Formula	Symmetry	Case	Theory	Remark	Result
KRh2P2	I4/mmm	DFT-r2SCAN optimised crystal structure	r2SCAN + Boltzmann transport with a constant mean free path	this method missed its lab check; a component's sign depends on the scattering that is assumed; so anisotropic that a polycrystal's value can lie far from the mean	weak-field ordinary Hall coefficient at 295 K with the magnetic field along the a axis -4.84 ×10⁻¹⁰ m³/C; low-field ordinary Hall coefficient R_H at 295 K for B ∥ c -7.28 ×10⁻¹⁰ m³/C; ordinary Hall coefficient R_0 in the weak-field limit at 295 K, averaged over directions (negative for electron-like carriers) -5.66 ×10⁻¹⁰ m³/C
YAg2	I4/mmm	DFT-r2SCAN optimised crystal structure	PBEsol + Boltzmann transport with a constant relaxation time	the same calculation in r2SCAN missed its lab check on Hall coefficients for a constant mean free path	weak-field ordinary Hall coefficient at 295 K with the magnetic field along the a axis -3.62 ×10⁻¹⁰ m³/C; low-field ordinary Hall coefficient R_H at 295 K for B ∥ c 1.04 ×10⁻¹⁰ m³/C; ordinary Hall coefficient R_0 in the weak-field limit at 295 K, averaged over directions (negative for electron-like carriers) -2.06 ×10⁻¹⁰ m³/C
Heusler Ni2TiGa	Fm-3m	r2SCAN structure	HSE06 + Boltzmann transport with a constant mean free path	the same calculation in r2SCAN missed its lab check; the lattice has imaginary phonons at 295 K in one or more functionals; the mean Hall coefficient's sign depends on the scattering that is assumed	low-field ordinary Hall constant at 295 K (positive if hole-like) -0.118 ×10⁻¹⁰ m³/C
Nb2Te3	C2/m	r²SCAN geometry, b < c < a setting	LAK + Boltzmann transport with a constant relaxation time	the same calculation in r2SCAN missed its lab check on Hall coefficients for a constant mean free path; without dispersion, so weakly bound layers or chains may lie too far apart; the mean Hall coefficient's sign depends on the scattering that is assumed; so anisotropic that a polycrystal's value can lie far from the mean	ordinary Hall coefficient R_0 in the weak-field limit at 295 K, averaged over directions (negative for electron-like carriers) -6.44 ×10⁻¹⁰ m³/C
AgO	P42/mmc	r2SCAN structure	r2SCAN + spin-orbit coupling + Boltzmann transport with a constant relaxation time	the same calculation in r2SCAN missed its lab check on Hall coefficients for a constant mean free path	weak-field ordinary Hall coefficient at 295 K with the magnetic field along the a axis -3.44 ×10⁻¹⁰ m³/C; low-field ordinary Hall coefficient R_H at 295 K for B ∥ c 1.17 ×10⁻¹⁰ m³/C; ordinary Hall coefficient R_0 in the weak-field limit at 295 K, averaged over directions (negative for electron-like carriers) -1.90 ×10⁻¹⁰ m³/C
Pt3Bi2Se2	I213	r2SCAN structure	HSE06 + Boltzmann transport with a constant relaxation time	the same calculation in r2SCAN missed its lab check on Hall coefficients for a constant mean free path	low-field ordinary Hall constant at 295 K (positive if hole-like) 8.81 ×10⁻¹⁰ m³/C
Nb5Si3	I4/mcm	r2SCAN structure	LAK + Boltzmann transport with a constant relaxation time	the same calculation in r2SCAN missed its lab check on Hall coefficients for a constant mean free path	weak-field ordinary Hall coefficient at 295 K with the magnetic field along the a axis -5.17 ×10⁻¹⁰ m³/C; low-field ordinary Hall coefficient R_H at 295 K for B ∥ c -8.21 ×10⁻¹⁰ m³/C; ordinary Hall coefficient R_0 in the weak-field limit at 295 K, averaged over directions (negative for electron-like carriers) -6.19 ×10⁻¹⁰ m³/C
AgAuCd2	Fm-3m	DFT-r2SCAN optimised crystal structure	r2SCAN + spin-orbit coupling + Boltzmann transport with a constant relaxation time	the same calculation in r2SCAN missed its lab check on Hall coefficients for a constant mean free path; the lattice has imaginary phonons at 295 K in one or more functionals	low-field ordinary Hall constant at 295 K (positive if hole-like) 0.341 ×10⁻¹⁰ m³/C
CaCdPb	P-62m	DFT-r2SCAN optimised crystal structure	r2SCAN + Boltzmann transport with a constant relaxation time	this method missed its lab check on Hall coefficients for a constant mean free path; a component's sign depends on the scattering that is assumed	weak-field ordinary Hall coefficient at 295 K with the magnetic field along the a axis -8.52 ×10⁻¹⁰ m³/C; low-field ordinary Hall coefficient R_H at 295 K for B ∥ c 2.53 ×10⁻¹⁰ m³/C; ordinary Hall coefficient R_0 in the weak-field limit at 295 K, averaged over directions (negative for electron-like carriers) -4.83 ×10⁻¹⁰ m³/C
L12 Ni3Ge	-	DFT-r2SCAN optimised crystal structure	PBEsol + Boltzmann transport with a constant mean free path	the same calculation in r2SCAN missed its lab check; the mean Hall coefficient's sign depends on the scattering that is assumed	low-field ordinary Hall constant at 295 K (positive if hole-like) 1.13 ×10⁻¹⁰ m³/C
ScRuGe	P-62m	DFT-r2SCAN optimised crystal structure	HSE06 + Boltzmann transport with a constant mean free path	the same calculation in r2SCAN missed its lab check; the mean Hall coefficient's sign depends on the scattering that is assumed; so anisotropic that a polycrystal's value can lie far from the mean; numerically unsure, as it hardly conducts in one direction	weak-field ordinary Hall coefficient at 295 K with the magnetic field along the a axis -25.3 ×10⁻¹⁰ m³/C; low-field ordinary Hall coefficient R_H at 295 K for B ∥ c -55.4 ×10⁻¹⁰ m³/C; ordinary Hall coefficient R_0 in the weak-field limit at 295 K, averaged over directions (negative for electron-like carriers) -35.3 ×10⁻¹⁰ m³/C
NbTe4	P4/mcc	r2SCAN structure	LAK + Boltzmann transport with a constant mean free path	the same calculation in r2SCAN missed its lab check; without dispersion, so weakly bound layers or chains may lie too far apart; so anisotropic that a polycrystal's value can lie far from the mean	weak-field ordinary Hall coefficient at 295 K with the magnetic field along the a axis -7.16 ×10⁻¹⁰ m³/C; low-field ordinary Hall coefficient R_H at 295 K for B ∥ c -31.3 ×10⁻¹⁰ m³/C; ordinary Hall coefficient R_0 in the weak-field limit at 295 K, averaged over directions (negative for electron-like carriers) -15.2 ×10⁻¹⁰ m³/C
LaRu2As2	I4/mmm	DFT-r2SCAN optimised crystal structure	PBEsol + Boltzmann transport with a constant mean free path	the same calculation in r2SCAN missed its lab check; so anisotropic that a polycrystal's value can lie far from the mean	weak-field ordinary Hall coefficient at 295 K with the magnetic field along the a axis 1.90 ×10⁻¹⁰ m³/C; low-field ordinary Hall coefficient R_H at 295 K for B ∥ c -5.57 ×10⁻¹⁰ m³/C; ordinary Hall coefficient R_0 in the weak-field limit at 295 K, averaged over directions (negative for electron-like carriers) -0.593 ×10⁻¹⁰ m³/C
ZrNi2Si2	I4/mmm	DFT-r2SCAN optimised crystal structure	PBEsol + Boltzmann transport with a constant mean free path	the same calculation in r2SCAN missed its lab check	weak-field ordinary Hall coefficient at 295 K with the magnetic field along the a axis 0.989 ×10⁻¹⁰ m³/C; low-field ordinary Hall coefficient R_H at 295 K for B ∥ c 0.166 ×10⁻¹⁰ m³/C; ordinary Hall coefficient R_0 in the weak-field limit at 295 K, averaged over directions (negative for electron-like carriers) 0.715 ×10⁻¹⁰ m³/C
LaZnSn	P63/mmc	DFT-r2SCAN optimised crystal structure	r2SCAN + Boltzmann transport with a constant relaxation time	this method missed its lab check on Hall coefficients for a constant mean free path; the mean Hall coefficient's sign depends on the scattering that is assumed	weak-field ordinary Hall coefficient at 295 K with the magnetic field along the a axis 1.14 ×10⁻¹⁰ m³/C; low-field ordinary Hall coefficient R_H at 295 K for B ∥ c 16.2 ×10⁻¹⁰ m³/C; ordinary Hall coefficient R_0 in the weak-field limit at 295 K, averaged over directions (negative for electron-like carriers) 6.15 ×10⁻¹⁰ m³/C
Ti3Ni4	R-3	DFT-r2SCAN optimised crystal structure	HSE06 + Boltzmann transport with a constant mean free path	the same calculation in r2SCAN missed its lab check	weak-field ordinary Hall coefficient at 295 K with the magnetic field along the a axis 3.00 ×10⁻¹⁰ m³/C; low-field ordinary Hall coefficient R_H at 295 K for B ∥ c 3.15 ×10⁻¹⁰ m³/C; ordinary Hall coefficient R_0 in the weak-field limit at 295 K, averaged over directions (negative for electron-like carriers) 3.05 ×10⁻¹⁰ m³/C
AgCuO2	C2/m	r²SCAN geometry, b < c < a setting	PBEsol + Boltzmann transport with a constant relaxation time	the same calculation in r2SCAN missed its lab check on Hall coefficients for a constant mean free path; it has a gap, or nearly one, in some functional, so may be no metal; the lattice has imaginary phonons at 295 K in one or more functionals; so anisotropic that a polycrystal's value can lie far from the mean	ordinary Hall coefficient R_0 in the weak-field limit at 295 K, averaged over directions (negative for electron-like carriers) -2.88 ×10⁻¹⁰ m³/C
C14 WBe2	P63/mmc	r2SCAN structure	LAK + Boltzmann transport with a constant relaxation time	the same calculation in r2SCAN missed its lab check on Hall coefficients for a constant mean free path; the mean Hall coefficient's sign depends on the scattering that is assumed	weak-field ordinary Hall coefficient at 295 K with the magnetic field along the a axis 0.824 ×10⁻¹⁰ m³/C; low-field ordinary Hall coefficient R_H at 295 K for B ∥ c 1.83 ×10⁻¹⁰ m³/C; ordinary Hall coefficient R_0 in the weak-field limit at 295 K, averaged over directions (negative for electron-like carriers) 1.16 ×10⁻¹⁰ m³/C
Bi4I	C2/m	r²SCAN geometry, b < c < a setting	r2SCAN + spin-orbit coupling + Boltzmann transport with a constant mean free path	the same calculation in r2SCAN missed its lab check; without dispersion, so weakly bound layers or chains may lie too far apart; the mean Hall coefficient's sign depends on the scattering that is assumed; so anisotropic that a polycrystal's value can lie far from the mean	ordinary Hall coefficient R_0 in the weak-field limit at 295 K, averaged over directions (negative for electron-like carriers) 22.7 ×10⁻¹⁰ m³/C
D022 Al3Ti	-	DFT-r2SCAN optimised crystal structure	PBEsol + Boltzmann transport with a constant relaxation time	the same calculation in r2SCAN missed its lab check on Hall coefficients for a constant mean free path; a component's sign depends on the scattering that is assumed	weak-field ordinary Hall coefficient at 295 K with the magnetic field along the a axis -0.263 ×10⁻¹⁰ m³/C; low-field ordinary Hall coefficient R_H at 295 K for B ∥ c 1.26 ×10⁻¹⁰ m³/C; ordinary Hall coefficient R_0 in the weak-field limit at 295 K, averaged over directions (negative for electron-like carriers) 0.244 ×10⁻¹⁰ m³/C
MoBe12	I4/mmm	DFT-r2SCAN optimised crystal structure	r2SCAN + Boltzmann transport with a constant mean free path	this method missed its lab check; the mean Hall coefficient's sign depends on the scattering that is assumed; the bands' parts of the mean Hall coefficient nearly cancel, so unequal scattering could change even its sign	weak-field ordinary Hall coefficient at 295 K with the magnetic field along the a axis -0.993 ×10⁻¹⁰ m³/C; low-field ordinary Hall coefficient R_H at 295 K for B ∥ c 0.490 ×10⁻¹⁰ m³/C; ordinary Hall coefficient R_0 in the weak-field limit at 295 K, averaged over directions (negative for electron-like carriers) -0.499 ×10⁻¹⁰ m³/C
Li3Zn2Sn4	P63/mmc	DFT-r2SCAN optimised crystal structure	r2SCAN + Boltzmann transport with a constant mean free path	this method missed its lab check	weak-field ordinary Hall coefficient at 295 K with the magnetic field along the a axis 11.4 ×10⁻¹⁰ m³/C; low-field ordinary Hall coefficient R_H at 295 K for B ∥ c 13.8 ×10⁻¹⁰ m³/C; ordinary Hall coefficient R_0 in the weak-field limit at 295 K, averaged over directions (negative for electron-like carriers) 12.2 ×10⁻¹⁰ m³/C
Ta2PdSe6	C2/m	r²SCAN geometry, b < c < a setting	r2SCAN + spin-orbit coupling + Boltzmann transport with a constant mean free path	the same calculation in r2SCAN missed its lab check; without dispersion, so weakly bound layers or chains may lie too far apart; the mean Hall coefficient's sign depends on the scattering that is assumed; so anisotropic that a polycrystal's value can lie far from the mean; numerically unsure, as it hardly conducts in one direction	ordinary Hall coefficient R_0 in the weak-field limit at 295 K, averaged over directions (negative for electron-like carriers) 2.52 ×10⁻¹⁰ m³/C
BaAuSn3	I4mm	DFT-r2SCAN optimised crystal structure	LAK + Boltzmann transport with a constant relaxation time	the same calculation in r2SCAN missed its lab check on Hall coefficients for a constant mean free path; so anisotropic that a polycrystal's value can lie far from the mean	weak-field ordinary Hall coefficient at 295 K with the magnetic field along the a axis 9.46 ×10⁻¹⁰ m³/C; low-field ordinary Hall coefficient R_H at 295 K for B ∥ c 7.94 ×10⁻¹⁰ m³/C; ordinary Hall coefficient R_0 in the weak-field limit at 295 K, averaged over directions (negative for electron-like carriers) 8.95 ×10⁻¹⁰ m³/C